Within r2SCAN, V₄FeW₃ (Im3̄m) (+5.4% shear deformation between [110] and [001]) (remark: without LO-TO splitting) is found to have a highest optical phonon frequency at Γ of 332 cm^-1. YScSn (P4/nmm) was studied in r2SCAN, where its cell length a equals 4.416 angstrom, its cell parameter along the c axis equals 8.153 angstrom, its mass per unit volume equals 5.275 g cm⁻³ and its average nearest-neighbour interatomic distance equals 3.114 angstrom. Within r2SCAN, NiCuAl₂ (R3m) is found to have a resistivity ρ at 300 K of 8 micro-ohm cm. Sr3OS2 (P-3m1) was studied in mBEEF, where its orientationally averaged effective hole mass (harmonic average) equals 0.692 m_e. Mo₂TaNbC₄ (Pmmm) was studied in r2SCAN+SOC, where its volume equals 11 A^3/atom. BaLa₂SnO₆ (R3) (ε_[0001] = +3%, uniaxial) was studied in r2SCAN, where its cell length a equals 6.060 angstrom, its cell parameter along the c axis equals 16.20 angstrom, its mass per unit volume equals 6.091 g cm⁻³, its average nearest-neighbour interatomic distance equals 2.208 angstrom, its minimum first-shell distance around O equals 2.097 angstrom and its longest O bond length in the first coordination shell equals 2.536 angstrom. Experimentally, unstrained CaO (NaCl type, Fm-3m) has a smallest direct gap of 6.88 eV (single crystal, 2 K, direct gap at X point). Within r2SCAN, rock-salt calcium oxide (biaxial ε_∥ = +1%, (110) plane) is found to have a computed minimum direct band gap of 4.536 eV. ScZrN (P6̄m2) was studied in LDA, where its ΔH_f equals -1.5 eV per atom. V₃Zn₆Al₂Ga (C2/m) (at a pressure of 4 GPa) was studied in r2SCAN, where its volume equals 13 A^3/atom. Ni₂Bi (Fd3̄m) was studied in SevenNet-0 (machine-learned potential), where its volume equals 16 A^3/atom. Ti₂CuAl (Amm2) was studied in PBEsol (remark: without LO-TO splitting), where its highest optical phonon frequency at Γ equals 380 cm^-1. Ta₄AuSiC₂ (P6̄m2) was studied in r2SCAN, where its ΔH_f equals -0.5 eV per atom. Within PBEsol, RbNaGe₂H₆ (Pm) is found to have a lowest ω_opt(Γ) (< 0 if imaginary) of 56.66 cm^-1, an average electronic part of the relative permittivity of 4.155 and a static refractive index n(0) averaged over directions of 2.038. PbSiS2Se2 (C2) was studied in PBEsol, where its Debye temperature from elastic constants equals 149.6 K. Within PBEsol on HSE06 bands + spin-orbit coupling, InBN₂ (P4̄m2) is found to have an electron mobility (directional average, 300 K) of 703.2 cm² V⁻¹ s⁻¹, an ab-plane electron mobility μ_e at room temperature of 724.3 cm² V⁻¹ s⁻¹, a 300 K electron mobility along the crystallographic c-axis of 661.0 cm² V⁻¹ s⁻¹, a directionally averaged hole mobility at room temperature of 81.73 cm² V⁻¹ s⁻¹, a μ_h (⊥ c, 300 K) of 83.91 cm² V⁻¹ s⁻¹ and a μ_h along c at room temperature of 77.37 cm² V⁻¹ s⁻¹. Within PET-OMat-S (machine-learned potential), LuSc₃In₂N₆ (P3m1) (remark: without LO-TO splitting) is found to have a highest optical phonon frequency at Γ of 610 cm^-1. In₂Ga₂S₅Se (C2) (uniaxial [100] strain of -4.5%, laterally clamped) was studied in PBEsol (remark: without LO-TO splitting), where its highest optical phonon frequency at Γ equals 375 cm^-1. Within MS2, La₃AlC (Pm3̄m) is found to have a volume of 28 A^3/atom. CsLiHgSe₂ (I4̄m2) was studied in PBEsol+D3(BJ), where its ΔH_f equals -1.0 eV per atom. trinickel aluminide (Fm3̄m) was studied in PET-OMat-S (machine-learned potential) (remark: without LO-TO splitting), where its highest optical phonon frequency at Γ equals 322 cm^-1. ScRh₃B₂ (P6/mmm) was studied in PBEsol, where its bulk modulus equals 240 GPa. Lu2S2Te (Immm) was studied in PBEsol, where its static k value equals 16. Within LDA, Ta₃Pd₂ (I4/mmm) is found to have a density of states within about 0.2 eV of the Fermi energy of 0.676 states/eV per atom. Within r2SCAN, Mg₃Zn₃S₂Se₄ (Cm) is found to have an effective mass of electrons of 0.19 m_e. Within PBEsol, Al₃P₂As (Imm2) is found to have a lowest ω_opt(Γ) (< 0 if imaginary) of 105.9 cm^-1, an average electronic part of the relative permittivity of 8.720, a lattice thermal conductivity (κ_xx + κ_yy + κ_zz)/3 at room temperature of 40.97 W/(m K), an isotopically pure lattice thermal conductivity κ_pure at room temperature, averaged over x, y and z of 40.97 W/(m K) and a static refractive index n(0) averaged over directions of 2.953. Cd3S2Se (Immm) was studied in HSE06, where its volume equals 21 A^3/atom. Within r2SCAN, SrCaO₂ (P4/mmm) is found to have a volume of 16 A^3/atom. L12 tantalum trialuminide was studied in rev-vdW-DF2, where its lowest ω_opt(Γ) (< 0 if imaginary) equals 190.2 cm^-1. Within HSE06, K3LuBrCl5 (P1) is found to have a Debye temperature from elastic constants of 160.7 K. Rb₂CdF₂Cl₂ (I4/mmm) (at a pressure of 4.5 GPa) was studied in PBEsol (remark: without LO-TO splitting), where its highest optical phonon frequency at Γ equals 401 cm^-1. YTaAs (I4/mmm) was studied in HSEsol, where its volume equals 20 A^3/atom. Mg₃ZnS₄ (Cmmm) was studied in PBEsol, where its ΔH_f equals -1.2 eV per atom.